Calculated properties

Compound & Case & Functional & Remark & Result \\
\hline
adsorbed CH$_{3}$C(O)CC(CH$_{2}$)O on Ir(211) & - & rev-vdW-DF2 & - & net charge of the adsorbed species by Bader analysis -0.70 e; ΔΦ (after minus before adsorption) at one adsorbate per 1.09 nm² -0.71 eV; ω$_{max}$ of the adsorbate (harmonic) 3056 cm^-1 \\
Al(C2H5)3Br adsorbed on Al-terminated Al3Ti(110) & - & rev-vdW-DF2 & - & net charge of the adsorbed species by Bader analysis -0.87 e; ΔΦ (after minus before adsorption) at one adsorbate per 1.4 nm² 0.30 eV; ω$_{max}$ of the adsorbate (harmonic) 2999 cm^-1 \\
SiH2Cl adsorbed on Si-terminated CoSi2(111) precovered with 16.1 Si per nm² & 1.12 nm² cell & rev-vdW-DF2 & - & net charge of the adsorbed species by Bader analysis 0.04 e; work function change upon adsorption, ΔΦ -0.06 eV; ω$_{max}$ of the adsorbate (harmonic) 2164 cm^-1 \\
adsorbed CH$_{3}$NHCH$_{2}$ on Ru(10$\bar{1}$1) & - & rev-vdW-DF2 & - & net charge of the adsorbed species by Bader analysis -0.15 e; ΔΦ (after minus before adsorption) at one adsorbate per 0.93 nm² -1.08 eV; ω$_{max}$ of the adsorbate (harmonic) 3323 cm^-1 \\
NH$_{2}$ on clean C54-TiSi$_{2}$(001) & coverage 0.64 per nm², intact & r2SCAN+rVV10 & the thin slab distorts; the surface is metastable, as it has a lower form & net charge of the adsorbed species by Bader partitioning -0.79 e; adsorption-induced work function change -0.24 eV; modulus of the adsorbate's Hirshfeld-projected spin magnetic moment 0.00 μB \\
N2 adsorbed on bare Cu(111) & coverage 1.14 per nm², intact & r2SCAN+rVV10 & - & net charge of the adsorbed species by Bader partitioning -0.11 e; adsorption-induced work function change -0.23 eV \\
AlH3(N(CH3)3) adsorbed on Al/Ni-terminated NiAl(110) precovered with 1.8 (Cp) per nm² & 1.64 nm² cell & rev-vdW-DF2 & - & net charge of the adsorbed species by Bader analysis 0.35 e; work function change upon adsorption, ΔΦ -0.64 eV; ω$_{max}$ of the adsorbate (harmonic) 3043 cm^-1 \\
MoCpN adsorbed on Mo(110) & - & rev-vdW-DF2 & - & net charge of the adsorbed species by Bader analysis -1.64 e; ΔΦ (after minus before adsorption) at one adsorbate per 1.12 nm² -0.82 eV; ω$_{max}$ of the adsorbate (harmonic) 3113 cm^-1 \\
BCl3 adsorbed on bare MgO(100) & coverage 0.71 per nm², intact & r2SCAN+rVV10 & a bond of the surface opens & net charge of the adsorbed species by Bader partitioning -0.12 e; VL shift upon adsorption 0.99 eV \\
CH$_{3}$NHCH/δ-Ni$_{2}$Si(100) (Ni-terminated, axes b < a < c) & - & rev-vdW-DF2 & - & net charge of the adsorbed species by Bader analysis -0.54 e; ΔΦ (after minus before adsorption) at one adsorbate per 1.05 nm² -0.97 eV; ω$_{max}$ of the adsorbate (harmonic) 3213 cm^-1 \\
Br adatom on the clean buckled-dimer Ge(100)-p(2×2) surface & coverage 0.78 per nm² & r2SCAN+rVV10 & - & net charge of the adsorbed species by Bader partitioning -0.49 e; VL shift upon adsorption 0.26 eV; modulus of the adsorbate's Hirshfeld-projected spin magnetic moment 0.00 μB \\
MoCl$_{5}$ on am-Al$_{2}$O$_{3}$ with a surface OH concentration of 7.2×10¹⁴ cm⁻² & coverage 0.90 per nm², intact & r2SCAN+rVV10 & one small patch, and a learned potential made the glass; the surface is metastable, as it has a lower form & net charge of the adsorbed species by Bader partitioning -0.19 e; VL shift upon adsorption 0.75 eV; modulus of the adsorbate's Hirshfeld-projected spin magnetic moment 1.01 μB \\